First-principles data

LiAg3In (P2_1/m, monoclinic) / r²SCAN / atomic volume: 17.6 Å³/atom